- hexagonal ZrO in P-62m: HISS density of states within about 0.4 eV of the Fermi level 0.019 states/eV per atom